According to BEEF-vdW on rescaled rev-vdW-DF2 geometries, Rh in place of one Si atom in the top plane of the Co/Si-terminated CoSi(100) surface (remark: the same calculation in rev-vdW-DF2 missed its lab check on pure metals; the clean slab may be magnetic) has a substitution energy (Rh taken from solid Rh, Si returned to solid Si) of 1.55 eV. According to r2SCAN, the Ti_i defect in rutile GeO2 (most stable configuration on the diffusion path) (remark: not checked against measurements) has a lowest principal value of the elastic dipole (positive if it expands the crystal) (charge +2, Fermi level at the valence band top) of 33.1 eV, a middle principal value of the elastic dipole (positive if it expands the crystal) (charge +2, Fermi level at the valence band top) of 45.7 eV and a highest principal value of the elastic dipole (positive if it expands the crystal) (charge +2, Fermi level at the valence band top) of 46.7 eV. At the rev-vdW-DF2 level, the reaction Ni(EtCp)2* → Ni(EtCp)* + (EtCp)* on Ni(111) (remark: this method missed its lab check; only an estimate, as no saddle converged) shows an activation barrier from the adsorbed reactant of 0.51 eV and an energy of the transition state relative to the gas-phase reactant of -1.50 eV. At the HSE06 ΔSCF on r2SCAN+rVV10 geometries level, a surface Ga atom (bonded to 5 O, and to O of the adsorbate; 1.8 Å below the adsorbate-free surface's top heavy atom) beside the adsorbed product of the step O-GaEt2* + N2O → O-GaEt(OEt)* + N2 (earlier: GaEt3 binds at O-H and loses Et as C2H6) on OH-covered β-Ga2O3(010) (terminal hydroxyl density 5.8 nm⁻², bridging hydroxyl density 5.8 nm⁻²) (at a coverage of 0.73/nm²) (remark: its lab check passed, but had no case like this; its calibration, in a metal, may not carry over; the product may have lower forms) shows a core-level Ga 2p3/2 binding energy (from the vacuum level of the adsorbate-free surface, calibrated to one measured line) of 1122.51 eV. According to HSE06 on r2SCAN geometries, a Zn atom (bonded to 5 O at 1.89 to 2.22 Å) in amorphous 1:4:1 indium-gallium-zinc oxide (sample 5, generated by quenching, no defect introduced) (remark: such values missed their lab check; a learned potential made the glass) has a quadrupole coupling C_Q of ⁶⁷Zn of -22.2 MHz. According to r2SCAN, a Zn atom (bonded to 4 O; 2.50 Å from the defect) at interstitial H (charge +1; as a hydroxyl; nearest metals Zn at 2.2 Å, In at 2.5 Å, Zn at 2.5 Å, In at 2.5 Å and In at 2.6 Å) in amorphous 5:1:6 indium-gallium-zinc oxide (remark: not checked against measurements; a learned potential made the glass; without the cell's charged background, about 0.2 eV higher per unit of positive charge; with the core hole its sign may differ) has an initial-state Zn 1s binding-energy shift (relative to its element's mean in the defect-free film) of 0.02 eV and an initial-state Zn 1s binding-energy shift (relative to the same atom without the defect) of 0.08 eV. At the r2SCAN level, antipolar orthorhombic (Pbca) Hf0.5Zr0.5O2 with Ge on 3.12% of the cation sites and Ce on 3.12% of the cation sites (stress-free, one quasi-random Hf15Zr15GeCeO64 cell) (remark: not checked against measurements) shows a shortest edge of the pseudocubic cell of 5.035 Å, a middle edge of the pseudocubic cell of 5.085 Å and a longest edge of the pseudocubic cell of 5.246 Å. According to r2SCAN, a Zn atom (bonded to 4 O at 1.93 to 2.06 Å) in amorphous indium zinc oxide with an atomic In:Zn ratio of 1:1 (sample 6, generated by quenching, no defect introduced) (remark: such values missed their lab check; a learned potential made the glass) has a quadrupole coupling C_Q of ⁶⁷Zn of 17.6 MHz and a field-gradient asymmetry η of 0.57. According to LDA on r2SCAN+rVV10 geometries, a cubic GaN (110) slab model (rock salt, Fm-3m, 10 cation layers, no substrate) (2×2 supercell, 3 H2O adsorbed on each surface per 50 Å² cell) (remark: the same calculation in r2SCAN+rVV10 missed its lab check; the film's outer layers changed phase; the bare film is only metastable) has an energy change from the bare film (per H2O taken up, negative if favorable) of -3.885 eV. According to binary-encounter-Bethe (BEB) theory on G0W0 levels//ωB97X-D3(BJ), gaseous CFBrI2 (name: bromofluorodiiodomethane) (remark: not checked against measurements) has an electron-impact ionization rate coefficient (Maxwellian electrons, kT = 2 eV) of 7.3e-16 m³/s, an electron-impact ionization rate coefficient (Maxwellian electrons, kT = 3 eV) of 5.5e-15 m³/s, an electron-impact ionization rate coefficient (Maxwellian electrons, kT = 5 eV) of 3.2e-14 m³/s and an electron-impact ionization rate coefficient (Maxwellian electrons, kT = 10 eV) of 1.4e-13 m³/s. According to HISS, the S_Si–F_i complex in diamond cubic Si [Fd-3m, No. 227] (spin-polarized, total moment 0 μB at charge state +1 and 1 μB at charge state 0) (remark: it has rearranged away from the named sites; such values missed their lab check) has a relaxation energy (charge +1, from the geometry of charge 0) of 0.02 eV, a Huang Rhys factor (charge +1, from the geometry of charge 0) of 0.43, an effective phonon energy (charge +1, along the +1/0 configuration coordinate) of 35 meV, a relaxation energy (charge 0, from the geometry of charge +1) of 0.01 eV, a Huang Rhys factor (charge 0, from the geometry of charge +1) of 0.40 and an effective phonon energy (charge 0, along the +1/0 configuration coordinate) of 33 meV. At the PBE0-D3(BJ)//ωB97X-D3(BJ) level, the gas-phase ligand-exchange reaction WO2Cl2 + Ga(CH3)3 → WO2(CH3)Cl + Ga(CH3)2Cl (remark: not checked against measurements) shows a reaction enthalpy at 298 K of -33.2 kJ/mol. According to r2SCAN ΔSCF, an added O atom (bonded to 1 Al at 1.86 Å and 2 Hf at 2.02 to 2.20 Å; 1.9 Å into the monoclinic HfO2(001) from the electrode's outer plane) at interstitial O (1.9 Å into the monoclinic HfO2(001) from the electrode's outer plane) in a stack of (001)-oriented monoclinic HfO2 between (001)-oriented Ti3AlC electrodes (remark: atoms' shifts narrowly missed their lab check; one small model of the interface; the stack's own moments are left out; the shift's zero is unsure by a few tenths of an eV) has a core-level O 1s binding-energy shift (relative to the mean line 3 to 5.5 Å from the metal in the monoclinic HfO2(001) without the defect) of -0.85 eV. At the HSE06 on r2SCAN+rVV10 geometries level, GaN (wurtzite), Li content 4.17% and Nb content 4.17% of cation sites (zero stress, one Ga44Li2Nb2N48 SQS supercell, best unconstrained minimum-energy path found for switching 48 f.u.) shows a calculated band gap (at the transition state) of 2.7 eV. According to DD-PBE0 + transition-state theory with r2SCAN prefactors, interstitial H in amorphous In-Ga-Zn-O with an In:Ga:Zn atomic ratio of 1:1:4 (156-atom supercell, sample 4) (remark: a learned potential made the glass; the activation energy is too high, to judge by measurements) has a log10 of the defect's diffusivity in cm²/s (charge +1, at 100 °C) of -14.6, a log10 of the defect's diffusivity in cm²/s (charge +1, at 200 °C) of -11.9, a log10 of the defect's diffusivity in cm²/s (charge +1, at 300 °C) of -10.1 and a log10 of the defect's diffusivity in cm²/s (charge +1, at 400 °C) of -8.9. At the RPBE at r2SCAN's lattice level, the Hf_Al–N_O complex in rhombohedral LaAlO3 (q = +2, point group C1) shows a bond length N-O (at the defect) of 1.542 Å.